Simulation summary

According to MACE-MPA-0 (machine-learned potential), H8HfSr2 (C2/m, monoclinic) has a lowest zone-center optical phonon frequency (negative if imaginary) of -458.8 cm⁻¹.
At the SevenNet-l3i5 (machine-learned potential) level, Co2IrZr3 (P-3m1, trigonal) (remark: not the ground state) shows a lowest zone-center optical phonon frequency (negative if imaginary) of -55.75 cm⁻¹.
According to SevenNet-l3i5 (machine-learned potential), MgSc2Sn2 (P4/mbm, tetragonal) has a lowest zone-center optical phonon frequency (negative if imaginary) of 75.22 cm⁻¹.
According to EAM (force field), FeNiPd (Ama2, orthorhombic) (remark: doubtful: it relaxed to a cell whose proportions differ from the given one's by over 8%) has a lowest zone-center optical phonon frequency (negative if imaginary) of 54.47 cm⁻¹.
According to DFT-PBEsol, WZn12 (Im-3, cubic) has a lowest zone-center optical phonon frequency (negative if imaginary) of 39.63 cm⁻¹.
According to DFT-PBEsol, AlGaInScSe6 (R3, rhombohedral) has a lowest zone-center optical phonon frequency (negative if imaginary) of 37.58 cm⁻¹.
According to DFT-PBEsol, Al3Pt2U (P6/mmm, hexagonal) (remark: not the ground state) has a lowest zone-center optical phonon frequency (negative if imaginary) of 80.28 cm⁻¹.
At the DFT-HSE06 level, Pd2PtV3 (P4/mmm, tetragonal) shows a lowest zone-center optical phonon frequency (negative if imaginary) of 74.55 cm⁻¹.
At the PET-OMAD-S (machine-learned potential) level, C6Ti2V3W (P-3m1, trigonal) shows a lowest zone-center optical phonon frequency (negative if imaginary) of 75.77 cm⁻¹.
According to DFT-r2SCAN, AlIrY (P-62m, hexagonal) has a lowest zone-center optical phonon frequency (negative if imaginary) of 79.25 cm⁻¹.
According to PET-OMat-S+D3(BJ) (machine-learned potential), CHf2N4 (P-3m1, trigonal) has a lowest zone-center optical phonon frequency (negative if imaginary) of 116.4 cm⁻¹.
According to DFT-r2SCAN, B12Zr (Fm-3m, cubic) has a lowest zone-center optical phonon frequency (negative if imaginary) of 195.9 cm⁻¹.
According to DFT-PBEsol, Co2FeRh (C2/m, monoclinic) has a lowest zone-center optical phonon frequency (negative if imaginary) of 123.5 cm⁻¹.
According to MACE-MPA-0 (machine-learned potential), Fe5Ir (Cmmm, orthorhombic) has a lowest zone-center optical phonon frequency (negative if imaginary) of 127.0 cm⁻¹.
According to PET-MAD-S 1.6+D3(BJ) (machine-learned potential), Ga5Al2Sb7 (I-4m2) has a lowest zone-center optical phonon frequency (negative if imaginary) of 36.20 cm⁻¹.
At the MACE-MPA-0 (machine-learned potential) level, BaGeIrO6 (P312, trigonal) shows a lowest zone-center optical phonon frequency (negative if imaginary) of 76.39 cm⁻¹.
At the EAM (force field) level, TiMo8 (I4/mmm) shows a lowest zone-center optical phonon frequency (negative if imaginary) of 136.3 cm⁻¹.
At the GFN1-xTB (tight binding) level, AsIn3P2 (Immm, orthorhombic) shows a lowest zone-center optical phonon frequency (negative if imaginary) of 65.02 cm⁻¹.
At the SevenNet-0 (machine-learned potential) level, Bi2FeO9Sr3 (P-3m1, trigonal) shows a lowest zone-center optical phonon frequency (negative if imaginary) of -154.0 cm⁻¹.
At the MACE-MPA-0 (machine-learned potential) level, AgNiRh3 (Cm, monoclinic) shows a lowest zone-center optical phonon frequency (negative if imaginary) of 98.32 cm⁻¹.
At the DFT-PBEsol level, Cr2F8NiSr (Cmmm, orthorhombic) shows a lowest zone-center optical phonon frequency (negative if imaginary) of -191.3 cm⁻¹.
At the PET-OMAD-S (machine-learned potential) level, AuCd4Pt3 (P4/mmm, tetragonal) shows a lowest zone-center optical phonon frequency (negative if imaginary) of 37.72 cm⁻¹.
At the PET-OMat-S (machine-learned potential) level, Hg4MgS2Se4Zn (Cm, monoclinic) shows a lowest zone-center optical phonon frequency (negative if imaginary) of 22.94 cm⁻¹.
At the MACE-MPA-0 (machine-learned potential) level, Ga2OSc4 (I4/mmm, tetragonal) shows a lowest zone-center optical phonon frequency (negative if imaginary) of 102.4 cm⁻¹.